| formula | case | method | remark | result |
|---|---|---|---|---|
| CH3N(CH)CH2CH2N(CH3)CH3 adsorbed on the Al/Co termination of CoAl(110) | - | RPBE//rev-vdW-DF2 | the same calculation in rev-vdW-DF2 missed its lab check; some starts fell apart, so it may be short-lived | formation energy (against CH4(g), NH3(g) and H2(g)) 7.81 eV |
| CH adsorbed on the Co/Si termination of CoSi2(110) | - | r2SCAN+rVV10//rev-vdW-DF2 | the same calculation in rev-vdW-DF2 missed its lab check | formation energy (against CH4(g) and H2(g)) 0.97 eV |
| CHNH2 adsorbate on Mo3Si(110), Si-terminated | - | RPBE//rev-vdW-DF2 | the same calculation in rev-vdW-DF2 missed its lab check | formation energy (against CH4(g), NH3(g) and H2(g)) 1.64 eV |
| CH3N(CH)CH on the (111) surface of nickel | - | optB88-vdW//rev-vdW-DF2 | the same calculation in rev-vdW-DF2 missed its lab check | formation energy (against CH4(g), NH3(g) and H2(g)) 3.42 eV |
| In-on-Al substitutional defect near the amorphous Al2O3/amorphous InGaZn4O7 heterointerface | 5.3 Å into the amorphous Al2O3 from interface 1, at a site bonded to 4 O, Fermi level at the VBM of amorphous InGaZn4O7, against tetragonal In and fcc Al | HSE06 | one site in one model; a hybrid's energy for a metal is a doubtful reference; not checked against measurements | formation energy (charge 0) 4.36 eV |
| F_O defect in amorphous InGaZnO4 | O site, original bond lengths 1.91 Å (Zn) and 2.16, 2.16, 2.29 Å (In), Fermi energy at the CBM, relative to ½F2 and ½O2 | HSE06 | a learned potential made the glass; not checked against measurements; one site in one model; includes a lasting rearrangement of the glass | formation energy (charge -1) 1.40 eV |
| SiClCH3 on tetragonal MoSi2(112) with Si termination | - | rev-vdW-DF2 | this method missed its lab check | formation energy (against CH4(g), SiH4(g), HCl(g) and H2(g)) -1.37 eV |
| Ta(CH3)3Cl adsorbate on Al3Ta(110), Al-terminated | - | optB88-vdW//rev-vdW-DF2 | the same calculation in rev-vdW-DF2 missed its lab check | formation energy (against Ta(s), CH4(g), HCl(g) and H2(g)) 0.00 eV |
| SiCH3 adsorbed on the Co/Si termination of CoSi(100) | - | rev-vdW-DF2 | this method missed its lab check | formation energy (against CH4(g), SiH4(g) and H2(g)) -0.34 eV |
| MoCpN(CO)2 adsorbed on Mo(110) | - | rev-vdW-DF2 | this method missed its lab check | formation energy (against Mo(s), CH4(g), H2O(g), NH3(g) and H2(g)) 3.62 eV |
| interstitial H near the interface of amorphous HfO2 on amorphous InGaZnO4 | 0.3 Å into the amorphous HfO2 from interface 1, bonded to 1 O at charge +1, bonded to 1 In + 1 Zn at charge -1, Fermi level at the VBM of amorphous InGaZnO4, against H2 molecules | HISS | one site in one model; its depth differs with its charge; not checked against measurements | formation energy (charge -1) 4.36 eV |
| interstitial H near the interface of pseudomorphic Si0.75Ge0.25 on Si(001) | 6.8 Å into the Si from interface 1, bonded to 2 Si at charge +1, bonded to 1 Si at charge -1, Fermi level at the VBM of Si0.75Ge0.25, against H2 molecules | HSE06 | one site in one model; not checked against measurements | formation energy (charge +1) 1.13 eV; formation energy (charge 0) 1.79 eV; formation energy (charge -1) 2.17 eV |